compound & space group & case & theory & remark & result & experiment \\
\hline
Ga$_2$Zn$_2$O$_5$ & R3m, no. 160 & (10$\bar{1}$0) biaxial strain, ε = -3% & HSE06 hybrid DFT & - & volume 11 Å³ per atom & - \\
CrMn2Ni & P4/mmm & - & DFT (PBEsol) & doubtful & elastic tensor component C$_{12}$ 163.0 GPa; elastic tensor component C$_{13}$ 123.7 GPa; elastic tensor component C$_{33}$ 315.9 GPa; elastic tensor component C$_{44}$ 98.45 GPa; maximum local spin moment 2.466 μ_B; Poisson's ratio (Voigt–Reuss–Hill average) 0.305 & - \\
Ta2AgPt5 & P4/mmm & - & DFT (PBEsol) & - & elastic tensor component C$_{33}$ 405.9 GPa; elastic tensor component C$_{44}$ 140.0 GPa; Poisson's ratio (Voigt–Reuss–Hill average) 0.321; longitudinal sound speed in the polycrystalline material 4.676 km s⁻¹; transverse sound velocity v$_t$ of the polycrystalline aggregate 2.403 km s⁻¹; elastic-constant Debye temperature T$_D$ 321.4 K & - \\
ordered Hg$_{0.8}$Zn$_{0.2}$Se$_{0.4}$Te$_{0.6}$ & R3m, no. 160 & (11$\bar{2}$0) in-plane biaxial strain of -3%, no out-of-plane cell relaxation & Stillinger-Weber (force field) & without LO-TO splitting & highest Γ-point phonon frequency 307 1/cm & - \\
InGaPAs & R3m & -4.5% biaxial strain in the (0001) plane & CHGNet 0.3.0 (machine-learned potential) & - & volume 24 Å³ per atom & - \\
strontium carbonate & R3m, no. 160 & uniaxial [0001] strain of +1.5% & HSE06 hybrid DFT & - & lattice constant a 5.127 angstrom; lattice constant c 8.747 angstrom; crystallographic density D$_x$ 3.694 g/cc; average distance from each atom to its closest neighbor 1.539 angstrom; shortest bond length from Sr to its first coordination sphere 2.561 angstrom; distance from Sr to its farthest first-shell neighbor 2.751 angstrom & unstrained SrCO3 (strontianite, Pnma): density = 3.7 g/cm³ (298 K) \\
InAgPdCo & Pmmm, no. 47 & [001], [010] shear strain component = +4.5% & v2-sregTM & - & near-Fermi-level density of states (DOS, window half-width ≈ 0.2 eV) 0.405 states/eV per atom; ⟨v$_F$⟩ 4.950 10⁵ m/s; spin polarization near the Fermi level -14.16 %; maximum local spin moment 1.727 μ_B & - \\
BaMgAg & P4/nmm & - & r2SCAN meta-GGA & - & volume 32 Å³ per atom & - \\
AlCdSiN$_3$ & P2$_1$, no. 4 & - & PET-MAD-S 1.6 (machine-learned potential) & - & bulk modulus K 192 GPa & - \\
WIn2SbO8 & Cmmm & - & PET-MAD-S 1.6 (machine-learned potential) & without LO-TO splitting & highest Γ-point phonon frequency 791 1/cm & - \\
AuAs3O8 & C2/m & - & SevenNet-0 (machine-learned potential) & without LO-TO splitting & highest Γ-point phonon frequency 865 1/cm & - \\
Mo$_3$NbTaHf & Cmm2, no. 35 & - & PET-MAD-S 1.6 (machine-learned potential) & - & volume 17 Å³ per atom & - \\
NiZnRuTa & Pmmm, no. 47 & - & r2SCAN meta-GGA & - & electron-phonon coupling strength λ 0.360; electron mean free path at 300 K 5.984 nm & - \\
Hf3Ni & P4/mmm & - & PBEsol+DMFT & - & maximum dynamically screened moment of a d shell in the paramagnetic state 0.087 μ_B; largest instantaneous d-shell magnetic moment 1.035 μ_B; quasi-particle mass in units of the bare band mass 1.076 & - \\
Ti$_4$BN$_3$ & Pm$\bar{3}$m, no. 221 & - & HSE06 hybrid DFT & - & Poisson's ratio (Voigt–Reuss–Hill average) 0.212; longitudinal sound speed in the polycrystalline material 10.23 km s⁻¹; transverse sound velocity v$_t$ of the polycrystalline aggregate 6.190 km s⁻¹; elastic-constant Debye temperature T$_D$ 955.1 K & - \\
In2Ga2Al3Sb7 & R3m & - & HSE06 hybrid DFT & - & calculated lowest direct band-gap energy E$_{dir}$ 0.595 eV & - \\